Simulation summary

[PBE-D3] framework Zr in STF-type SiO₂ (2 Ge): BE of CH3CN = 102 kJ mol⁻¹, density = 1.94 g/cc, limiting pore diameter = 4.6 angstrom